The initial uptake of bis(ethylcyclopentadienyl)ruthenium after the inhibitor ethanol (100 Pa; a layer with a one-molecule gap in each cell wherever it stays) on pristine Co(0001) against a methylated amorphous SiO2 model of SiOCH bearing 2.8 Si-CH3 and 1.4 OH groups per nm² (precursor pressure of 10 Pa) was studied in transition-state theory on optB88-vdW//r2SCAN+rVV10 (no better than guessing on published processes) (remark: r2SCAN+rVV10 missed its lab check on sticking probabilities; first steps on ideal surfaces, not a film's selectivity; one patch of a glass that a learned potential made; the slab may have a lower form; this approach missed its lab check on selectivity; uptake on Co(0001) is rough; uptake on SiOCH is rough), where its log10 of the uptake rate ratio of Co(0001) to SiOCH at 250 °C equals 3.2 and its log10 of the uptake rate ratio of Co(0001) to SiOCH at 350 °C equals 1.9.